DFT results

* bare Ru(0001) versus methylated amorphous SiO2 (a model of SiOCH), with 2.8 Si-CH3 and 1.4 OH per nm², initial uptake of (1-ethyl-1,4-cyclohexadiene)(ethylbenzene)ruthenium after the inhibitor 3-hexyne (100 Pa; a layer with a one-molecule gap in each cell wherever it stays), gas-phase precursor at a pressure of 10 Pa: transition-state theory on rev-vdW-DF2//r2SCAN+rVV10 (no better than guessing on published processes) (remark: this method missed its lab check on sticking probabilities; first steps on ideal surfaces, not a film's selectivity; one patch of a glass that a learned potential made; the limits are for a further step that takes 1 s or no time; the slab may have a lower form; this approach missed its lab check on selectivity; uptake on Ru(0001) is rough; uptake on SiOCH may be too low) log10 uptake-rate ratio, Ru(0001) over SiOCH, at 150 °C (lower bound) -41.1, log10 uptake-rate ratio, Ru(0001) over SiOCH, at 250 °C (lower bound) -32.8, log10 uptake-rate ratio, Ru(0001) over SiOCH, at 350 °C (lower bound) -27.2, upper limit of the common logarithm of the uptake rate on Ru(0001) divided by that on SiOCH, 150 °C -38.6, upper limit of the common logarithm of the uptake rate on Ru(0001) divided by that on SiOCH, 250 °C -28.2, upper limit of the common logarithm of the uptake rate on Ru(0001) divided by that on SiOCH, 350 °C -21.8
* gas-phase reaction Ti(MeCp)Et3 → Ti(MeCp)HEt2 + C2H4: ωB97M(2)//PBE0-D3(BJ) (remark: not checked against measurements) ΔH_rxn at 298 K 115.9 kJ mol⁻¹
* reaction RuCl4(g) + SiH4(g) → Ru(SiH3)Cl3(g) + HCl(g): r2SCAN-D4//ωB97X-D3(BJ) (remark: not checked against measurements; a ground state's spin is unsure; a species has a lower, rearranged form) ΔrH(298 K) -33.7 kJ mol⁻¹
* bare Cu(111), reaction RuO4 → RuO4* (between the inhibitors) at a full inhibitor layer of 1,2,4-triazole (bound by triazole → C2H2N3* + ½ H2; 5.4 per nm²), 1.48 nm² cell, gas at 10 Pa: transition-state theory on r2SCAN+rVV10 (remark: not checked against measurements; a structure isn't fully relaxed; from a constrained structure, not a true saddle; the inhibitors move aside, over an unknown barrier; the top may be a constrained point on the way into the layer; with estimated vibrations) log10(r_net / s⁻¹) per site at 150 °C, competing reactions neglected 2.3, log10(r_net / s⁻¹) per site at 250 °C, competing reactions neglected 2.0, log10(r_net / s⁻¹) per site at 350 °C, competing reactions neglected 1.8
* TaB2 [P6/mmm, no. 191], H interstitial defect (H_i), ground-state configuration, H adjacent to 2 B and 3 Ta: DFT-r2SCAN (remark: the real crystal is probably full of vacancies, unlike this ideal one) lowest of the three local vibrational mode energies of H (host atoms fixed) 57 meV, second-lowest of the three local vibrational mode energies of H (host atoms fixed) 190 meV, highest vibrational mode energy ħω of H (host atoms fixed) 190 meV
* a-Al2O3 (7.2 OH/nm²), reaction O-H* + WF6 → O-WF5* + HF, supercell area of 1.11 nm²: r2SCAN+rVV10 (remark: one patch of a glass that a learned potential made; other bonds change too; the slab has a lower form) dTS(H–F) of the bond formed in the reaction 1.01 Å, dTS(W–O) of the bond formed in the reaction 1.85 Å, dTS(O–H) of the bond cleaved in the reaction 1.41 Å, dTS(W–F) of the bond cleaved in the reaction 2.74 Å, minimum possible magnitude of the transition state's imaginary frequency 99 cm⁻¹, ZPE correction to ETS (reference: separated reactants) 0.04 eV
* AlNi [Pm-3m, no. 221], Rh diffusion by exchange with a vacancy, substitutional on the Al site, paired with V_Al: RPBE on r2SCAN geometries (remark: not checked against measurements; a lower, disordered structure isn't counted; an upper bound; activation energies built on it missed their lab check) migration barrier in all three dimensions 1.99 eV, E_saddle,max (solute hops) − E_min (solute–vacancy pair) 0.94 eV
* a-HfO2 (6.7 OH/nm²), surface Hf atom (bonded to 6 O, and to F of the adsorbate; 3.2 Å below the adsorbate-free surface's top heavy atom; one of 2 alike) beside intact adsorbed HfF4, at a coverage of 0.84/nm²: HSE06 ΔSCF on r2SCAN+rVV10 geometries (remark: its lab check passed, but had no case like this; one small patch, and a learned potential made the glass; its calibration, in a metal, may not carry over; less sure for a transition metal in a compound) Hf 4f7/2 core-electron binding energy (CEBE) from the adsorbate-free substrate's vacuum level on a scale anchored to one measured line 21.00 eV
* gas-phase dissociative ionization e⁻ + Al(MeCp) → Al⁺ + MeCp + 2 e⁻: CCSD(T)//ωB97X-D3(BJ) (remark: not checked against measurements) reaction threshold energy from thermochemistry at 0 K 9.91 eV
* amorphous In-Ga-Zn oxide (In:Ga:Zn = 1:3:2), Ga atom (bonded to 4 O; 3.59 Å from the defect) at interstitial H (charge +1; as a hydroxyl; nearest metals Zn at 2.2 Å, Zn at 2.4 Å, Ga at 2.4 Å, Zn at 2.5 Å and Zn at 2.5 Å): DFT-r2SCAN (remark: not checked against measurements; a learned potential made the glass; without the cell's charged background, about 0.2 eV higher per unit of positive charge; with the core hole its sign may differ) Ga 1s binding energy shift without final-state effects, relative to the Ga average in the defect-free film 0.02 eV, Ga 1s BE shift (initial state only, same atom, defective minus pristine) 0.10 eV
* a-InGaZnO (In:Ga:Zn = 1:2:1) with one O atom replaced by N, on a host O site, original nearest neighbours Ga (1.84 Å), Ga (1.87 Å) and Zn (2.33 Å): HISS (remark: a learned potential made the glass; not checked against measurements, and a related check on crystals missed; a single hole may be bound too weakly; one site in one model) U_eff 0.87 eV
* H2S adsorbed on bare β-Ga2O3(010), coverage 0.73 per nm², intact: HSE06-D3//r2SCAN+rVV10 (remark: not checked against measurements; the surface is metastable, as it has a lower form; at best metastable, as a reacted form is lower in r2SCAN+rVV10) energy of adsorption, negative when adsorption is favorable -1.05 eV